{"compound": "4H-SiC(0001) with one Si–OH bond at every outermost Si atom", "system": "band of the bend of OH bonded to Si (2 modes per cell) at the reacting site after the step O-H* + SiMe3(NMe2) → O-SiMe3* + HNMe2, computational cell 1.0 nm² in area", "method": "rev-vdW-DF2", "remark": "not checked against measurements; an idealized termination; the product may have lower forms", "infrared band strength per cell for out-of-plane polarisation [km/mol]": 23}
{"compound": "otherwise H-covered Si(001)-2×1", "system": "band of the rock of BH2 bonded to two Si (mixed with the twist of BH2 bonded to two Si; one mode per cell) at the reacting site after the step B2H6(g) → BH3* + BH3(g) (at the two atoms of one dimer (bare Si and bare Si)), 2.4 nm² cell", "method": "r2SCAN+rVV10", "remark": "not checked against measurements; this method's intensities are noisy on Si and Ge, and weak ones by twofold or more; the product may have lower forms", "infrared band strength per cell for out-of-plane polarisation [km/mol]": 0.1}
{"compound": "β-Si₃N₄(0001) surface terminated with 6.0 NH₂ and 6.0 NH per nm²", "system": "band of the Mo-C stretch of C bonded to Mo and O (the higher in wavenumber of 2 such; one mode per cell) at the reacting site after the step Mo(CO)6 → Mo(CO)5* + CO, computational cell 1.5 nm² in area", "method": "PBEsol", "remark": "not checked against measurements; the product may have lower forms", "infrared band strength per cell for out-of-plane polarisation [km/mol]": 0.1}
{"compound": "α-cristobalite SiO₂(101) surface with 4.9 single silanol groups per nm²", "system": "band of the torsion of OH bonded to Mo (one mode per cell) at the reacting site after the step O-MoCl4* + H2O + H2O → O-MoCl3(OH)* + HCl + H2O (earlier: MoCl5 binds at O-H and loses Cl as HCl), computational cell 1.6 nm² in area", "method": "rev-vdW-DF2", "remark": "not checked against measurements; the product may have lower forms", "infrared band strength per cell for out-of-plane polarisation [km/mol]": 47}
{"compound": "bare (0001)-oriented Ru", "system": "band of the in-plane vibration of H bonded to three Ru (the lower in wavenumber of 2 such; one mode per cell) at the reacting site after the step H2O → OH* + H* (H2O dissociates at a bond to H), computational cell 1.0 nm² in area", "method": "rev-vdW-DF2", "remark": "not checked against measurements; the product may have lower forms", "infrared band strength per cell for out-of-plane polarisation [km/mol]": 0.0}
{"compound": "Ge(100)-(2×1), with one OH and one H on each dimer, and every OH on the same side of the row", "system": "band of the Ge-O stretch of OH bonded to Ge (one mode per cell) at the reacting site after the step O-H* + Hf(NMe2)4 → O-Hf(NMe2)3* + HNMe2, 1.3 nm² cell", "method": "rev-vdW-DF2", "remark": "not checked against measurements; the product may have lower forms", "infrared band strength per cell for out-of-plane polarisation [km/mol]": 11}
{"compound": "hydroxylated α-Al2O3(0001), with 15.3 bridging OH per nm²", "system": "band of the O-H stretch of hydrogen-bonded OH bonded to two Al (the higher in wavenumber of 2 such; one mode per cell) at the reacting site after the step O-H* + Hf(MeCp)2Me(OMe) → O-Hf(MeCp)2(OMe)* + CH4, 1.4 nm² cell", "method": "rev-vdW-DF2", "remark": "not checked against measurements; the product may have lower forms", "infrared band strength per cell for out-of-plane polarisation [km/mol]": 150}
{"compound": "hydroxylated (001)-oriented monoclinic HfO₂ surface with 7.6 × 10¹⁴ bridging OH/cm²", "system": "band of the rock of CH3 bonded to Si (mixed with the antisymmetric Si-C stretch of CH3 bonded to Si; the 2nd highest in wavenumber of 3 such; 2 modes per cell) at the reacting site after the step O-H* + SiMe3(NMe2) → O-SiMe3* + HNMe2, computational cell 1.1 nm² in area", "method": "rev-vdW-DF2", "remark": "not checked against measurements; the product may have lower forms", "infrared band strength per cell for out-of-plane polarisation [km/mol]": 9.3}
{"compound": "NH₂/H-terminated AlN(101̄0) (one NH₂ on each surface Al, one H on each surface N)", "system": "band of the antisymmetric N-H stretch of weakly hydrogen-bonded NH2 bonded to Al (6 modes per cell), computational cell 0.9 nm² in area", "method": "r2SCAN+rVV10", "remark": "not checked against measurements", "infrared band strength per cell for out-of-plane polarisation [km/mol]": 1.8}
{"compound": "fluorinated monoclinic ZrO2(-111), with 18.0 F per nm²", "system": "band of the Zr-F stretch of F bonded to Zr (6 modes per cell), computational cell 1.3 nm² in area", "method": "rev-vdW-DF2", "remark": "not checked against measurements", "infrared band strength per cell for out-of-plane polarisation [km/mol]": 280}